rhombohedral InS in R-3m, two-dimensional crystal, 4 layers by r2SCAN+D3(BJ)-ATM+SOC → electron affinity 4.7 eV
monoclinic Ag2Al2Se3Te in C2 by PBEsol → bulk modulus 58 GPa
Pt8PdAl2 in C2/m, (001) surface, 17.8 Å film by r2SCAN+SOC → density of states within about 0.2 eV of the Fermi level 0.746 states/eV per atom
monoclinic ZrS3 in P2_1/m, I(S) defect (site 2 of 3), 1 in 24 by r2SCAN+D3(BJ) → lattice constant a 5.139 Å, lattice constant b 3.637 Å, lattice constant c 9.096 Å, mean distance from the doped site to its nearest neighbour 2.734 Å, change in volume per atom 1.298 %
tetragonal YCoIn5 in P4/mmm, V(Co)^{×} defect, 28-atom cell by LDA → density of states within about 0.4 eV of the Fermi level 0.468 states/eV per atom
tetragonal Sr2FeO3F in I4mm, V(O)^{×} defect (next to 1 Fe), 28-atom cell by r2SCAN → net spin moment of the cell 0.000 μB, largest spin moment on one atom 3.789 μB
monoclinic BeTlCl3 in C2/m by HSE06 → lattice constant a 11.24 Å, lattice constant b 8.839 Å, lattice constant c 5.516 Å, density 3.887 g/cm³, mean distance to the nearest neighbour 2.247 Å, β of the conventional cell 94.64 °
WSTe, Sb(Te) defect in a sheet, 1 in 12 by r2SCAN → substitution energy 1.4 eV
Sc2AlN in P63/mmc by HSE06 → density of states within about 0.4 eV of the Fermi level 0.413 states/eV per atom
RbI3 in Pnma, Na substituting for Rb, 1 in 8 by PET-OMat-S (machine-learned potential) → substitution energy 0.8 eV
rhombohedral Ru2RhCoAl4 in R3m, Cu(Ru) defect (8-fold site), 1 in 8 by r2SCAN → substitution energy 0.4 eV
rhombohedral Sc4Rh2PdZn in R-3m, Pd(Rh)^{×} defect, 32-atom cell, from the pure elements by r2SCAN+SOC (remark: doubtful: it includes the strain energy of another functional's geometry) → formation energy 0.2 eV